Calculations on the Y-Nb-Ni-Sn compound YNbNi2Sn2 in R3m (temperature: 300, mass of: Y, mass: 45.0) with Boltzmann equation in r²SCAN, with Y's mass set to 45 yield a share of the lattice thermal conductivity that is tunnelling between modes at 300 K by the Boltzmann equation in r2SCAN, with one element's mass changed of 1.23 %, a share of the heat-carrying phonons' scattering that is by four-phonon collisions at 300 K by the Boltzmann equation in r2SCAN, with one element's mass changed of 2.9 %, a free path beyond which half of the heat is carried at 300 K by the Boltzmann equation in r2SCAN, with one element's mass changed of 55.6 nm, a lattice thermal conductivity along a at 300 K by the Boltzmann equation in r2SCAN, with one element's mass changed of 8.95 W/(m K), a lattice thermal conductivity along b at 300 K by the Boltzmann equation in r2SCAN, with one element's mass changed of 8.95 W/(m K) and a lattice thermal conductivity along c at 300 K by the Boltzmann equation in r2SCAN, with one element's mass changed of 6.60 W/(m K).

With Boltzmann equation in r²SCAN, with Os's mass set to 101.1, we obtain for osmium germanide (Os2Ge3) in Pbcn (temperature: 300, mass of: Os, mass: 101.1) a share of the lattice thermal conductivity that is tunnelling between modes at 300 K by the Boltzmann equation in r2SCAN, with one element's mass changed of 14.65 %, a share of the heat-carrying phonons' scattering that is by four-phonon collisions at 300 K by the Boltzmann equation in r2SCAN, with one element's mass changed of 6.1 %, a free path beyond which half of the heat is carried at 300 K by the Boltzmann equation in r2SCAN, with one element's mass changed of 52.6 nm, a lattice thermal conductivity along a at 300 K by the Boltzmann equation in r2SCAN, with one element's mass changed of 3.18 W/(m K), a lattice thermal conductivity along b at 300 K by the Boltzmann equation in r2SCAN, with one element's mass changed of 3.66 W/(m K) and a lattice thermal conductivity along c at 300 K by the Boltzmann equation in r2SCAN, with one element's mass changed of 4.69 W/(m K).